Computed values

Sr₃CaHf₂Sn₂O₁₂ (P4̄) by MACE-MPA-0 (machine-learned potential) (remark: doubtful: the cell and its end members may not have kept one structure) => energy relative to the composition-weighted average of Sr₂HfSnO₆ and Ca₂HfSnO₆ in their I4/m forms 2.585 meV atom⁻¹